Computed values

MnCu4Sn in F-43m by r²SCAN -> field gradient Vzz (Mn) -0.18 ×10²¹ V/m², field gradient's asymmetry (Mn) 0.00, quadrupole coupling size (Mn) 1.47 MHz, highest NQR line (Mn) 0.442 MHz, field gradient Vzz (Cu) -6.59 ×10²¹ V/m², field gradient's asymmetry (Cu) 0.00